Within rev-vdW-DF2, the cyclo-CH(SiH2)CHCHCHCH adsorption structure on CoSi(100) with Co/Si surface termination is found to have a shortest Si–Co bond length between adsorbate and surface of 2.27 angstrom, a shortest adsorbate-surface Si-Si bond length of 2.68 angstrom, a shortest H–Co bond length between adsorbate and surface of 1.57 angstrom, a shortest C–Co bond length between adsorbate and surface of 2.02 angstrom, a shortest C–Si bond length between adsorbate and surface of 1.95 angstrom and a d_max(Si-H) within the adsorbate of 1.77 angstrom.
Within rev-vdW-DF2, SiH3SiH on Co/Si-terminated CoSi2(110) (remark: some starts fell apart, so it may be short-lived) is found to have a shortest Si–Co bond length between adsorbate and surface of 2.31 angstrom, a shortest adsorbate-surface Si-Si bond length of 2.47 angstrom, a shortest H–Co bond length between adsorbate and surface of 1.53 angstrom, a d_max(Si-H) within the adsorbate of 1.88 angstrom and an intra-adsorbate Si–Si bond length of 2.39 angstrom.